First-principles data

Compound	Symmetry	Functional	Result
tetragonal Sc5PtIn4	P4/mmm, tetragonal	r2SCAN	volume per atom 21.5 Å³ per atom
Cs3GaS3	C2/m	HSE06	computed energy band gap 3.76 eV
monoclinic RbK5I6	C2/m, monoclinic	r²SCAN+rVV10 shifted to the HSE06 gap	refractive index n (λ → ∞) 1.72; optical permittivity ε_opt 2.96; index of refraction at 589 nm 1.76; static electronic birefringence 0.000; refractive-index anisotropy at 589 nm 0.000; Abbe number V_d 27
V15Pt	Pm-3m	r2SCAN	Fermi-level DOS projected onto V 3d orbitals (per eV per V atom) 1.17; Fermi-level DOS projected onto Pt 5d orbitals (per eV per Pt atom) 0.23